DFT (r2SCAN) predicts that a neutral lutetium vacancy ($\mathrm{V_{Lu}}$) in Li$_3$LuBr$_6$ [C2] (50 atoms per supercell, pure elements as reference) has a defect formation energy of 11.20 eV.
DFT-PBEsol gives Fe$_3$Al$_2$ (100) [Fdd2] (film 8.6 angstroms in thickness) (remark: doubtful: the cells may differ in a second way, such as a distortion that only some of them made, so their differences needn't come from the stated change) a density of states within about 0.2 eV of the Fermi level of 0.917 states/eV per atom, a spin polarisation near the Fermi level of -30.40 % and a largest spin moment on one atom of 2.194 μB.
evGW@r²SCAN predicts that zinc metasilicate [R3m] has a calculated widest gap near the Fermi level of 5.269 eV and a calculated gap between filled and empty levels of 5.269 eV.
MACE-MPA-0 (machine-learned potential) gives FeIr$_2$Pd [R3m] (remark: without LO-TO splitting) a top optical phonon of 264 cm-1.
hybrid DFT (HSE06) gives Rh$_2$Ni$_3$ (001) [Immm] (film 19.2 angstroms in thickness) a work function of 4.29 eV.
hybrid DFT (HSE06) gives Au$_4$GaSnSb$_2$ (100) [I4/mmm] (film 11.2 angstroms in thickness) a calculated band gap of 0.00 eV.
DFT (r2SCAN) predicts that InAu$_2$Sb [Pmmn] has a density of states within about 0.4 eV of the Fermi level of 0.338 states/eV per atom.
DFT (r2SCAN) gives a neutral silver-on-indium antisite defect ($\mathrm{Ag_{In}}$) in Mg$_9$AgIn$_2$ [P4/mmm] (48 atoms/cell) a density of states within about 0.4 eV of the Fermi level of 0.383 states/eV per atom.